Calculated properties

RPBE predicts that interstitial O next to a vacancy of Al in Al3Ni (space group Pnma) (vacancy on the 8d Al site) (remark: not checked against measurements; a lower pair with a displaced host atom isn't counted; only metastable, as the same atoms are lower as a pair) has a formation energy relative to the most stable O site in the extreme Al-rich limit, where a native defect has zero formation energy of 2.34 eV, a formation energy relative to the most stable O site in the extreme Ni-rich limit, where a native defect has zero formation energy of 1.00 eV and a formation energy relative to the most stable O site, at the midpoint of the chemical potential range of 1.28 eV. DFT (PBEsol) predicts that the vacancy-O pair (V_{Al}–O_{i}) in Al5W (space group P6322) (vacancy on the 6g Al site) (remark: not checked against measurements) has a formation energy relative to the most stable O site in the extreme Al-rich limit, where a native defect has zero formation energy of 1.47 eV, a formation energy relative to the most stable O site in the extreme W-rich limit, where a native defect has zero formation energy of 0.98 eV and a formation energy relative to the most stable O site, at the midpoint of the chemical potential range of 1.23 eV.